First-principles data

C10H4Cl5NO2S (P-1) (-1% axial strain in the [001] direction) was studied in HSE06+D3(BJ), where its wavenumber of the lowest-lying optical phonon at the Brillouin zone centre (negative if imaginary) equals 30.10 cm-1.
ordered Na2Al0.5Ga0.5F5 (C2/m) (+1.8% [100]/[010] shear strain) was studied in DFT (PBEsol), where its strong-absorption edge at α = 10 × 10⁴ cm⁻¹ equals 6.787 eV, its reflectance at 589 nm equals 2.566 %, its refractive index at a wavelength of 589 nm equals 1.381, its 589 nm extinction coefficient equals 0.000, its refractive index at a wavelength of 193 nm equals 1.593 and its 193 nm extinction coefficient equals 0.079.